Calculated properties

Formula	Space group	Case	Functional	Median free path ℓ of the phonons that carry heat [nm]	Median group velocity of heat-carrying phonons [km/s]	Median τ of heat-carrying phonons [ps]
Cu3VTe2S2	Cmm2	at T = 600 K	r2SCAN meta-GGA	50	1.9	25